With r2SCAN+rVV10, we obtain for Hg11Ga4As4Br16 (space group C2/m) an E_form of -0.6 eV/atom.
With DFT (r2SCAN), we obtain for NiHf2S4 (space group Fd-3m) an E_form of -1.5 eV/atom.
Calculations on CrMnP2 (space group P2_1/m) with DFT (r2SCAN) yield an E_form of -0.5 eV/atom.
Calculations on Li2CeNdO2Te2 (space group P4mm) with DFT (r2SCAN) yield an E_form of -2.4 eV/atom.
Calculations on Pb3Te2I2 (space group C2/m) with r2SCAN+rVV10 yield an E_form of -0.6 eV/atom.
Calculations on Rb3Mg2USe6 (space group C2/m) with r2SCAN+rVV10 yield an E_form of -1.5 eV/atom.
Calculations on Ce2IrIn8 (space group P4/mmm) with DFT (r2SCAN) yield an E_form of -0.5 eV/atom.
With DFT (r2SCAN), we obtain for LaNi5Sn (space group P6_3/mmc) an E_form of -0.3 eV/atom.
Calculations on LuNi4Au (space group F-43m) with DFT (r2SCAN) yield an E_form of -0.4 eV/atom.
With DFT (r2SCAN), we obtain for Ti6AuZn5 (space group Cmmm) an E_form of -0.3 eV/atom.
Calculations on Ca4GeBi (space group C2/c) with DFT (r2SCAN) yield an E_form of -0.7 eV/atom.
Calculations on CsRb2MnBr5 (space group I4/mcm) with r2SCAN+U+rVV10 yield an E_form of -1.8 eV/atom.
With r2SCAN+rVV10, we obtain for Eu2Cl5 (space group C2/c) an E_form of -2.7 eV/atom.
With r2SCAN+U, we obtain for Na4Ni(P2O7)F2 (space group Imma) an E_form of -2.5 eV/atom.
Calculations on Pb4TeBr6 (space group Cm) with r2SCAN+rVV10 yield an E_form of -0.9 eV/atom.
With DFT (r2SCAN), we obtain for Ca3Pd20Si6 (space group Fm-3m) an E_form of -0.7 eV/atom.
Calculations on La2CrN3 (space group Immm) with DFT (r2SCAN) yield an E_form of -1.3 eV/atom.
With DFT (r2SCAN), we obtain for Ru3Al2Si (space group Cmmm) an E_form of -0.8 eV/atom.
With r2SCAN+rVV10, we obtain for C12H17Cl2N2O3Re (space group P1) an E_form of -0.3 eV/atom.
With DFT (r2SCAN), we obtain for MgTiRhZn (space group F-43m) an E_form of -0.4 eV/atom.
With DFT (r2SCAN), we obtain for La5Al2Bi (space group I4/mcm) an E_form of -0.6 eV/atom.
With DFT (r2SCAN), we obtain for Ca2Pd5Zn2In (space group P4/mbm) an E_form of -0.7 eV/atom.
With DFT (r2SCAN), we obtain for Ca3Ti2O7 (space group Imm2) an E_form of -3.4 eV/atom. As measured, Ca3Ti2O7 (Cmc21) has a formation enthalpy of -3999.1 kJ/mol, or -3.454 eV/atom (298 K).
Calculations on BiInV2O8 (space group P-3m1) with DFT (r2SCAN) yield an E_form of -2.1 eV/atom.